{"formula": "amorphous SiO2 with 4.1 OH per nm²", "case": "reaction O-H* + Y(MeCp)3 → O-Y(MeCp)2* + MeCpH (Y(MeCp)3 = tris(methylcyclopentadienyl)yttrium), 1.45 nm² cell", "xc": "r2SCAN+rVV10", "remark": "this method missed its lab check on barriers; one patch of a glass that a learned potential made; the slab has a lower form", "activation barrier (from the adsorbed state) [eV]": 0.54, "transition-state energy (relative to the separated reactants) [eV]": -0.87}
{"formula": "bare Cu(111) slab", "case": "reaction SiH3(NSi2H6) → SiH3* + NSi2H6* at a full inhibitor layer of butanethiol (bound by BuSH → C4H9S* + ½ H2; 6.1 per nm²), 10 Pa gas pressure, 1.48 nm² cell", "xc": "transition-state theory on rev-vdW-DF2//r2SCAN+rVV10", "remark": "not checked against measurements; an inhibitor lifts off the surface, over an unknown barrier; from a constrained structure, not a true saddle; includes a rearrangement of the surface; the final products' energy is unknown; the inhibitors move aside, over an unknown barrier; with estimated vibrations", "log10 of the net rate per site in s⁻¹, ignoring competing reactions (150 °C)": -41.3, "log10 of the net rate per site in s⁻¹, ignoring competing reactions (250 °C)": -33.8, "log10 of the net rate per site in s⁻¹, ignoring competing reactions (350 °C)": -28.7}
{"formula": "amorphous HfO2 with 6.7 OH/nm²", "case": "reaction [C4H9S]* + GaMe3 → Me* + [C4H9S]GaMe2 (GaMe3 = trimethylgallium) at a full inhibitor layer of butanethiol (bound by BuSH + OH* → C4H9S* + H2O; 3.3 per nm²), in-plane cell area 1.19 nm²", "xc": "HSE06-D3(BJ)//r2SCAN+rVV10", "remark": "not checked against measurements; from a constrained structure, not a true saddle; one patch of a glass that a learned potential made; the products lie above the transition state", "transition-state energy (relative to the separated reactants) [eV]": 0.24}
{"formula": "bare Ru(0001) slab", "case": "reaction [C2H3O2]* + HfCp2Me2 → Me* + [C2H3O2]Hf(C5H5)2Me* (HfCp2Me2 = bis(cyclopentadienyl)dimethylhafnium) at a full inhibitor layer of acetic acid (bound by AcOH → C2H3O2* + ½ H2; 7.6 per nm²), in-plane cell area 1.57 nm²", "xc": "rev-vdW-DF2//r2SCAN+rVV10", "remark": "not checked against measurements; from a constrained structure, not a true saddle", "transition-state energy (relative to the separated reactants) [eV]": 4.56, "activation barrier (from the adsorbed state) [eV]": 4.97}
{"formula": "clean TiN(100) surface", "case": "reaction MoO2(acac)2 → MoO2(acac)* + acac* (MoO2(acac)2 = bis(acetylacetonato)dioxomolybdenum), in-plane cell area 1.78 nm²", "xc": "optB88-vdW//r2SCAN+rVV10", "remark": "not checked against measurements", "reaction energy (from the separated reactants to the adsorbed products) [eV]": -4.54}
{"formula": "bare W(110) slab", "case": "reaction WOCl4 → WOCl4* (between the inhibitors) at a full inhibitor layer of butanethiol (bound by BuSH → C4H9S* + ½ H2; 6.1 per nm²), less one molecule per cell,, 10 Pa gas pressure, 1.48 nm² cell", "xc": "transition-state theory on r2SCAN+rVV10", "remark": "not checked against measurements; a lower path may exist; from a constrained structure, not a true saddle; its electronic state is in doubt; the adsorbed precursor is ionized, so this holds only at about one per cell; the inhibitors move aside, over an unknown barrier; the reference layer relaxed to a lower form; the top may be a constrained point on the way into the layer; with estimated vibrations", "Arrhenius activation energy of the reaction from the adsorbed state (400 °C) [eV]": 0.41, "log10 of the prefactor of the reaction from the adsorbed state in s⁻¹ (400 °C)": 12.2, "log10 of the rate constant of the reaction from the adsorbed state in s⁻¹ (400 °C)": 9.1}